DFT results

orthorhombic CaPb4S5 (space group No. 71)
functional: r²SCAN+rVV10
m_e*: 0.31 m_0